With r2SCAN+rVV10, we obtain for CdBr2(0001) [4H polytype] on top of cubic HfO2(111) a work of separation of 0.242 J m⁻², a minimum interfacial distance of 3.25 Å and an interface dipole of -0.141 eV. With r2SCAN+rVV10, we obtain for HoAs(100) on top of MgO(100) (remark: this method failed a lab check: work of separation) a work of separation of 0.783 J m⁻². Calculations on HfS2(0001) on top of Cs2PtCl6(111) with r2SCAN+rVV10 yield a work of separation of 0.261 J m⁻², a minimum interfacial distance of 3.71 Å and an interface dipole of 0.140 eV. Calculations on Cmcm HfTe5(010) on Fm-3m Cu(100) with r2SCAN+rVV10 yield a work of separation of 0.967 J m⁻², a minimum interfacial distance of 2.42 Å and a contact potential across the interface of -0.148 eV. Calculations on Al(111) on top of K3AuO(110) with r2SCAN+rVV10 (remark: this method failed a lab check: work of separation) yield a work of separation of 0.354 J m⁻². Calculations on Au(111) on top of SrBiO3(011) with r2SCAN+rVV10 (remark: this method failed a lab check: work of separation) yield a work of separation of 0.745 J m⁻². With r2SCAN+rVV10, we obtain for CoAl(110) in contact with Ti-terminated Ti2SnC(0001) (211 MAX type) a work of separation of 4.61 J m⁻², a min(W_sep, 2γ_metal) of 4.61 J m⁻², an angle of contact of 43.4 degrees and an interfacial distance of 2.27 Å. Calculations on LiCoO2(0001) on top of Si2CN4(100) with r2SCAN+rVV10 yield a work of separation of 0.584 J m⁻², a minimum interfacial distance of 1.93 Å and an interface dipole of -2.02 eV. With r2SCAN+rVV10, we obtain for NdPt2(111) on top of Au(111) a work of separation of 2.90 J m⁻², a minimum interfacial distance of 2.70 Å and a contact potential across the interface of -1.07 eV. Calculations on CoPt(001) on top of Hf3Te2(001) with r2SCAN+rVV10 yield a work of separation of 1.54 J m⁻², a minimum interfacial distance of 2.55 Å and a contact potential across the interface of 0.392 eV. With r2SCAN+rVV10, we obtain for P63mc GaN(10-10) on Pnma Sr2Si(001), fit 2 a work of separation of 1.47 J m⁻², a minimum interfacial distance of 2.39 Å and an interface dipole of 1.63 eV. Calculations on ZnPdF6(0001) on top of AlAsO4(0001) with r2SCAN+rVV10 yield a work of separation of 1.53 J m⁻², a minimum interfacial distance of 1.80 Å and an interface dipole of -0.164 eV. With r2SCAN+rVV10, we obtain for Ta2GaC(0001) on top of La2SiO5(010) (remark: this method failed a lab check: work of separation) a work of separation of 1.30 J m⁻². With r2SCAN+rVV10, we obtain for P4/nmm NdOBr(001) on Amm2 BaTiO3(100) a work of separation of 0.506 J m⁻², a minimum interfacial distance of 2.86 Å and an interface dipole of -0.869 eV. Calculations on WS2(0001) on top of MoO3(100) with r2SCAN+rVV10 yield a work of separation of 0.238 J m⁻², a minimum interfacial distance of 3.10 Å and an interface dipole of -1.22 eV. With r2SCAN+rVV10, we obtain for TiNb3O6(10-11) on top of CuInS2(110) a work of separation of 0.943 J m⁻², a minimum interfacial distance of 2.15 Å and an interface dipole of -1.00 eV. With r2SCAN+rVV10, we obtain for Ti2O(0001) on top of Ta2N(10-10), coincidence cell 3 a work of separation of 4.53 J m⁻², a minimum interfacial distance of 2.04 Å and a contact potential across the interface of 0.385 eV. With r2SCAN+rVV10, we obtain for AlB2(10-11) on top of InP(110) (remark: this method failed a lab check: work of separation) a work of separation of 1.26 J m⁻². Calculations on NbFeSb(110) on top of TiS3(001) with r2SCAN+rVV10 yield a work of separation of 1.44 J m⁻², a minimum interfacial distance of 2.19 Å and an interface dipole of -1.26 eV. With r2SCAN+rVV10, we obtain for NaBr(100) on top of SrS(100) a work of separation of 0.718 J m⁻², a minimum interfacial distance of 2.87 Å and an interface dipole of 0.174 eV. Calculations on CoPt(101) on top of BAs(110) with r2SCAN+rVV10 (remark: this method failed a lab check: work of separation) yield a work of separation of 2.62 J m⁻². With r2SCAN+rVV10, we obtain for F-43m BeS(110) on P4/nmm Ba2OTe(001) a work of separation of 0.444 J m⁻², a minimum interfacial distance of 2.64 Å and an interface dipole of 1.44 eV. With r2SCAN+rVV10, we obtain for Co(0001) in contact with PbF2(110) (fluorite type) (remark: this method failed a lab check: a work of adhesion's change between two substrates) a work of separation of 0.600 J m⁻², a min(W_sep, 2γ_metal) of 0.604 J m⁻² and an angle of contact of 140 degrees. Calculations on bilayer AuSe with r2SCAN+rVV10 (remark: this method failed a lab check: work of separation) yield a work of separation of 0.405 J m⁻².